Simulation summary

1. Ca₄P₆O₁₉ (P1̄): HSE06 calculated minimum direct energy gap 7.46 eV
2. Cs₃OCl (Pm3̄m): HSE06 calculated minimum direct energy gap 1.56 eV